When LiSb3O4Br2 (space group Amm2) is calculated with r2SCAN, the distance to the next valence band is 0.57 eV.

We ran r²SCAN+rVV10 on monoclinic C$_{8}$H$_{12}$CdN$_{8}$O$_{4}$ (space group P2$_{1}$/c) and found that its distance to the next valence band is 0.00 eV.

When CsNa2Sn2Cl7 (space group Imm2) is calculated with r²SCAN+rVV10, the distance to the next valence band is 0.43 eV.

When FrKHfO3 (space group Cmcm) is calculated with r2SCAN, the distance to the next valence band is 0.09 eV.

We ran r²SCAN+rVV10 on monoclinic CsTlO (space group C2/m) and found that its distance to the next valence band is 0.57 eV.

We ran r²SCAN+rVV10 on C11H10MoNO4Pt (space group P-1) and found that its distance to the next valence band is 0.00 eV.

When monoclinic C$_{15}$H$_{17}$Cl$_{2}$NO (space group Cc) is calculated with r²SCAN+rVV10, the distance to the next valence band is 0.00 eV.

We ran r2SCAN on monoclinic BiAlGeO$_{5}$ (space group C2/c) and found that its distance to the next valence band is 0.26 eV.

When monoclinic Y$_{2}$ZnPdO$_{6}$ (space group P2$_{1}$/c) is calculated with r2SCAN, the distance to the next valence band is 0.00 eV.

We ran r2SCAN on Ba2Ca(HPO4)2(H2PO4)2 (space group P21/c) and found that its distance to the next valence band is 0.00 eV.

We ran r²SCAN+rVV10 on monoclinic Bi$_{3}$ScS$_{6}$ (space group P2$_{1}$/m) and found that its distance to the next valence band is 0.19 eV.

We ran r2SCAN on monoclinic SrAl$_{2}$Ge$_{2}$O$_{8}$ (space group C2/c) and found that its distance to the next valence band is 0.00 eV.

We ran r²SCAN+rVV10 on orthorhombic La$_{3}$AlS$_{6}$ (space group Cmc2$_{1}$) and found that its distance to the next valence band is 0.13 eV.

When CuNb(PO4)2 (space group P21/m) is calculated with r2SCAN, the distance to the next valence band is 0.00 eV.

When CuCoSiS4 (space group Imma) is calculated with r2SCAN, the distance to the next valence band is 0.00 eV.

When tetragonal ordered SnTe$_{0.2}$Se$_{0.8}$ (space group I4) is calculated with r²SCAN+rVV10, the distance to the next valence band is 0.29 eV.